amorphous WO3 with 4.1 OH per nm² (a model of tungsten's native oxide), carrying the product of O-H* + Mo(NtBu)2(NMe2)2 → O-Mo(NtBu)2(NMe2)* + HNMe2, reaction Mo(NtBu)2(NMe2)* + H2 → MoH(NtBu)2* + HNMe2, 1.46 nm² cell, gas at 10 Pa
functional: transition-state theory on r²SCAN+rVV10
remark: not checked against measurements; one patch of a glass that a learned potential made; the precursor's own reaction is doubtful
log10 of the site-normalised net rate (s⁻¹) at 150 °C, parallel reactions not considered: -13.0
log10 of the site-normalised net rate (s⁻¹) at 250 °C, parallel reactions not considered: -10.0
log10 of the site-normalised net rate (s⁻¹) at 350 °C, parallel reactions not considered: -7.9
log10 of the site-normalised net rate (s⁻¹) at 450 °C, parallel reactions not considered: -6.4

amorphous HfO2 surface with an OH density of 6.7 nm⁻², reaction O-H* + Hf(OiPr)4 → O-Hf(OiPr)3* + iPrOH (Hf(OiPr)4 = tetraisopropoxohafnium), 2.39 nm² cell, gas at 10 Pa
functional: transition-state theory on optB88-vdW//r²SCAN+rVV10
remark: r2SCAN+rVV10 missed its lab check on sticking probabilities; one patch of a glass that a learned potential made
Arrhenius Ea of the reaction from the adsorbed state at 250 °C: 0.72 eV
log10 k_fwd (k_fwd in s⁻¹, adsorbed reactant) at 250 °C: 5.8
log10 of the backward rate constant (s⁻¹) at 250 °C: 12.7
lg of the reactive collision probability at the surface at 250 °C: 0.0

TiN(100) (clean surface), reaction Ru(EtCp)(NC4H4) → Ru(NC4H4)* + EtCp* (Ru(EtCp)(NC4H4) = (ethylcyclopentadienyl)(pyrrolyl)ruthenium), 1.16 nm² cell
functional: r²SCAN+rVV10
remark: not checked against measurements
reaction energy from the separated reactants to the adsorbed products: -1.71 eV

bare copper(111), bis(ethylcyclopentadienyl)ruthenium adsorbed on a full inhibitor layer of 1,3-diisopropylimidazol-2-ylidene (bound by IiPr → IiPr*; 1.3 per nm²), 1.48 nm² cell
functional: optB88-vdW//r²SCAN+rVV10
remark: not checked against measurements
molecular E_ads, negative for exothermic adsorption: -0.99 eV

bare ruthenium(0001), reaction Ru(acac)3 → C15H20O6Ru* + H* (by C-H scission; Ru(acac)3 = tris(acetylacetonato)ruthenium) at a full inhibitor layer of (dimethylamino)trimethylsilane (bound by SiMe3(NMe2) → SiC5H14N* + ½ H2; 1.9 per nm²), 1.57 nm² cell
functional: r²SCAN+rVV10
remark: an unconfirmed saddle; the inhibitors move aside, over an unknown barrier
C–H distance between the reacting atoms in the transition state: 1.58 Å
H–Ru distance between the reacting atoms in the transition state: 1.75 Å
C–Ru distance between the reacting atoms in the transition state: 2.37 Å

bare W(110), reaction Hf(NMe2)4 → Hf(NMe2)3* + NMe2* (Hf(NMe2)4 = tetrakis(dimethylamido)hafnium) at a full inhibitor layer of 1-octanethiol (bound by OctSH → C8H17S* + ½ H2; 6.1 per nm²), 1.48 nm² cell, gas at 10 Pa
functional: transition-state theory on r²SCAN+rVV10
remark: not checked against measurements; from a constrained structure, not a true saddle; the inhibitors move aside, over an unknown barrier; with estimated vibrations
base-10 logarithm of the Arrhenius A factor for reaction from the adsorbed precursor state in s⁻¹ at 250 °C: 8.2
log10 k_fwd (k_fwd in s⁻¹, adsorbed reactant) at 250 °C: -132.6

(101) surface of α-cristobalite SiO2 at a coverage of 4.9 OCH3 nm⁻², reaction MoOCl4 → MoOCl4* (with its Mo=O added across a bond of the surface's Si, which opens), 1.63 nm² cell
functional: r²SCAN+rVV10
Mo–O separation at the saddle point for the bond that forms: 2.04 Å
O–Si separation at the saddle point for the bond that forms: 1.79 Å
dTS(O–Si) of the bond cleaved in the reaction: 2.37 Å
lower bound on the imaginary frequency of the transition state: 190 1/cm

bare molybdenum(110), (cyclopentadienyl)indium adsorbed on a full inhibitor layer of aniline (bound by aniline → C6H6N* + ½ H2; 2.6 per nm²), less one molecule per cell,, 1.54 nm² cell
functional: r²SCAN+rVV10
remark: not checked against measurements
molecular E_ads, negative for exothermic adsorption: -1.90 eV

silicon (100)-(2×1) surface in which every dimer carries one OH group and one hydrogen atom (OH always on the same side of the row), reaction O-H* + MoCl5 → O-MoCl4* + HCl at a full inhibitor layer of (dimethylamino)trimethylsilane (bound by SiMe3(NMe2) + H* → SiC3H9* + C2H7N; 3.4 per nm²), less one molecule per cell,, 1.18 nm² cell, gas at 10 Pa
functional: transition-state theory on optB88-vdW//r²SCAN+rVV10
remark: not checked against measurements; with estimated vibrations
Arrhenius activation energy of the gaseous product's desorption step, 400 °C: 0.22 eV
log10(k_des/s⁻¹) of the gaseous product at 400 °C: 12.8